Calculated properties

SiOₓ glass (x = 1.75, simulated as Si₄₀O₇₀), reaction Si-O + HCl → Si-Cl + H-O of one molecule with one Si-O bond, at one 1.65 Å bond picked for a low transition state, with the attacked Si bonded to 3 O and 1 Si, and the leaving O to 2 Si at an angle of 135° to the bond by r2SCAN+rVV10 (remark: this method missed its lab check on reaction energies; the glass is a bond-switching model) -> reaction Gibbs energy at 25 °C and 1 bar partial pressure of each gas 0.33 eV, reaction Gibbs energy at 400 °C and 1 bar partial pressure of each gas 0.90 eV, reaction Gibbs energy at 900 °C and 1 bar partial pressure of each gas 1.63 eV
amorphous organosilica (SiCOH) with a quarter of its siloxane linkages replaced by Si-CH₂-Si (represented by Si₃₂C₁₆O₄₈H₃₂), reaction Si-O + CH3OH → Si-OCH3 + H-O of one molecule with one Si-O bond, at one 1.62 Å bond picked as typical, with the attacked Si bonded to 3 O and 1 C, and the leaving O to 2 Si at an angle of 143° to the bond by r2SCAN+rVV10 (remark: this method missed its lab check on reaction energies; the glass is a bond-switching model; other bonds change too) -> reaction Gibbs energy at 25 °C and 1 bar partial pressure of each gas 1.72 eV, reaction Gibbs energy at 400 °C and 1 bar partial pressure of each gas 2.45 eV, reaction Gibbs energy at 900 °C and 1 bar partial pressure of each gas 3.36 eV
a-GeSe, reaction Ge-Ge + HCl → Ge-Cl + H-Ge of one molecule with one Ge-Ge bond, at one 2.5 Å bond picked as typical, with the attacked Ge bonded to 3 Se and 1 Ge, and the leaving Ge to 4 Ge at angles of 82°, 107° and 112° to the bond by r2SCAN+rVV10 (remark: this method missed its lab check on reaction energies; a learned potential made the glass) -> reaction Gibbs energy at 25 °C and 1 bar partial pressure of each gas 0.60 eV, reaction Gibbs energy at 400 °C and 1 bar partial pressure of each gas 1.19 eV, reaction Gibbs energy at 900 °C and 1 bar partial pressure of each gas 1.93 eV